Simulation summary

Sc4Ag2GaAl (R-3m) by r2SCAN -> plasma energy 3.13 eV, root mean square (RMS) electron velocity on the Fermi surface 3.65 ×10⁵ m/s, ρ·λ 19.1 ×10⁻¹⁶ Ω m²
Zn5In (C2/m) by r2SCAN -> plasma energy 8.14 eV, root mean square (RMS) electron velocity on the Fermi surface 12.8 ×10⁵ m/s, ρ·λ 10.1 ×10⁻¹⁶ Ω m², lowest Drude plasma frequency 7.21 eV, largest intraband plasma frequency 9.17 eV, resistivity scaling figure of merit ρλ for the best axis 7.93 ×10⁻¹⁶ Ω m²
WMo2Te2S4 (P3m1) by r2SCAN+rVV10 -> plasma energy 0.51 eV, root mean square (RMS) electron velocity on the Fermi surface 1.80 ×10⁵ m/s, ρ·λ 374 ×10⁻¹⁶ Ω m², lowest Drude plasma frequency 0.00 eV, largest intraband plasma frequency 0.63 eV, resistivity scaling figure of merit ρλ for the best axis 249 ×10⁻¹⁶ Ω m²
Ca3ZrNb2N6 (C2/m) by r2SCAN -> plasma energy 4.03 eV, root mean square (RMS) electron velocity on the Fermi surface 5.06 ×10⁵ m/s, ρ·λ 15.9 ×10⁻¹⁶ Ω m², lowest Drude plasma frequency 3.37 eV, largest intraband plasma frequency 4.40 eV, resistivity scaling figure of merit ρλ for the best axis 13.5 ×10⁻¹⁶ Ω m²